{"compound": "Rb2LiRhBr6 (rubidium lithium rhodium bromide)", "space_group": "P-3m1", "system": "(11-20) slab, 14.5 Å thick", "method": "PBEsol", "electron affinity χ [eV]": 4.4}